HSEsol predicts that ordered LuOI0.5Br0.5 (P2_1/m) has an E_form of -2.95 eV/atom.

r2SCAN+rVV10 predicts that Ta11W3Pt2S2 (P4mm) has an E_form of -0.40 eV/atom.

r2SCANh predicts that CaBe2N2 (I4/mcm) has an E_form of -1.28 eV/atom.

r2SCAN+D4 predicts that WOF4 (P-1) has an E_form of -2.77 eV/atom. Experiment gives WOF4 (C2/m) a formation enthalpy of -1407 kJ/mol (298 K).

r2SCAN+rVV10 gives AlP3O9 (P2_1/c) an E_form of -2.57 eV/atom.

r2SCAN gives TbNbO4 (C2/m) an E_form of -3.35 eV/atom.

PBE gives Tb3Hf2B10 (P6/mmm) an E_form of -0.73 eV/atom.

r2SCAN+rVV10 gives BiInS3 (Pnma) an E_form of -0.54 eV/atom.